Task: estimate the DFT-r2SCAN result for Y3CP (space group Cmcm).
Answer: energy above hull 53 meV/atom, states at Fermi level 0.46 per eV per atom and unenhanced Sommerfeld coefficient 5.45 mJ/(mol K²)